DFT results

With optB88-vdW//rev-vdW-DF2, we obtain for the reaction 3 MoO2Cl2(g) + 4 NH3(g) → Mo(s) + 2 MoOCl3(g) + 2 H2(g) + 2 N2(g) + 4 H2O(g) (remark: this method missed its lab check, putting depositions too far uphill) an electronic energy of reaction of 4.11 eV, a reaction free energy ΔG(T = 200 °C, p$_i$ = 1 bar for each gas) of 1.50 eV, a reaction free energy ΔG(T = 300 °C, p$_i$ = 1 bar for each gas) of 1.06 eV and a reaction free energy ΔG(T = 400 °C, p$_i$ = 1 bar for each gas) of 0.61 eV.
Calculations on P trapped at a vacancy of Ni in Ni3Si (Pm-3m) (P next to 11 Ni and 1 Si, one Si atom moved from its own site to a site of Ni) with r2SCAN+rVV10 on rescaled r2SCAN geometries (remark: not checked against measurements; the small cell strains the interstitial, raising its energy) yield a ZPE-uncorrected E$_{bind}$(P_i–vacancy) with attraction taken as positive of 4.33 eV and a P–vacancy binding energy (relative to interstitial P, positive for attraction, with r2SCAN ZPE correction) of 4.36 eV.
With DFT (r2SCAN), we obtain for vacancy-mediated sodium diffusion in zirconium diboride (P6/mmm) (on the Zr sublattice, in a pair with one Zr vacancy) a Bader charge of Na in the lowest-energy configuration of 0.79 e, a magnetic moment of Na in the lowest-energy state of 0 μB, a defect relaxation volume in the ground state of -2.8 Å^3, a closest Na-B contact in the lowest-energy structure of 2.55 Å and a closest Na-Zr contact in the lowest-energy structure of 3.14 Å.
With r2SCAN on PBEsol geometries, we obtain for randomly placed Ni atoms on Si sites in Ni2Si (Pnma) (12.0 per 100 lattice sites, or 36% of the Si sites, begun with parallel moments) (remark: a cell changed shape, which a film might not allow; this functional tends to overestimate metals' moments) a site-averaged absolute magnetic moment of 0.15 μB and a highest absolute value of the atom-resolved magnetic moments m$_i$ of 0.66 μB.